compound & space group & case & theory & result & lab value \\
\hline
CdCN2 & R-3m & - & HSE06 & computed band-gap energy 3.65 eV & - \\
rhombohedral silver antimony disulfide (AgSbS2) & R-3 & (10-11) surface plane & r²SCAN+rVV10 & IP 4.93 eV & - \\
triclinic Sc2Ti5O13 & P-1 & - & r2SCAN & magnetization M 0.00 μ_B/atom & - \\
montroydite (HgO) & Pnma & - & r2SCAN & D_calc 10.74 g/cc; E_coh 2.05 eV atom⁻¹ & density 11.14 g/cm³ (298 K), cohesive energy 401.32 kJ/mol (enthalpy of atomisation at 298.15 K) \\
monoclinic ScAl3O6(20-1) surface & Cm & - & r2SCAN & specific surface energy 1.13 J/m^2 & - \\
rhombohedral Ca3La6BiP2S6(2-1-16) surface & R-3 & - & r2SCAN & specific surface energy 0.55 J/m^2 & - \\
rhombohedral Lu3Mg2N4 & R-3m & - & PBEsol & modulus of elasticity in shear 108 GPa; Young's modulus 262 GPa & - \\
MgCdGeO4 & P4122 & carriers: electrons & HSE06 with spin-orbit coupling where it matters & conduction-band effective mass 0.30 m_e & - \\